At the harmonic transition-state theory on rev-vdW-DF2 level, the reaction AlH(CH3)2Cl* → Al(CH3)2Cl* + H* on Al-terminated γ-TiAl(110) (remark: this method missed its lab check on barriers; the saddle has no imaginary mode on a rigid slab) shows a log10 of the backward rate constant in s⁻¹ (300 °C, per site at unit coverages) of 7.7.
At the r2SCAN + T-matrix and Boltzmann transport level, gold at the aluminum position (Au_Al) in wurtzite AlN (defects of charge -2 at 1×10²⁰ cm⁻³, no scattering by free electrons or holes, mean over crystal directions) (remark: this method missed its lab check on dopants that give free carriers; may not be converged in the phonon mesh; rough, as an atom is too loosely held to be harmonic) shows a lattice thermal conductivity at 300 K (with only the defect's mass change) of 120 W/(m K).
At the binary-encounter-Bethe (BEB) theory on Hartree-Fock orbitals with an ωB97M-V threshold level, gaseous RhCp(PH3) (name: (cyclopentadienyl)(phosphine)rhodium) (remark: not checked against measurements; Hartree-Fock's electronic state may differ from DFT's; a ground state's spin is unsure) shows an electron-impact ionization rate coefficient (Maxwellian electrons, kT = 2 eV) of 1.5e-15 m³/s, an electron-impact ionization rate coefficient (Maxwellian electrons, kT = 3 eV) of 8e-15 m³/s, an electron-impact ionization rate coefficient (Maxwellian electrons, kT = 5 eV) of 3.8e-14 m³/s and an electron-impact ionization rate coefficient (Maxwellian electrons, kT = 10 eV) of 1.7e-13 m³/s.
At the HSE06 on r2SCAN geometries level, an In atom (bonded to 5 O at 2.06 to 2.27 Å) in amorphous oxide with a metal composition of In:Ga:Zn = 3:1:1 (quenched sample no. 3, free of defects) (remark: such values missed their lab check, which had only other elements; a learned potential made the glass; the sign means little, as η is near 1) shows a quadrupole coupling C_Q of ¹¹⁵In of 255 MHz.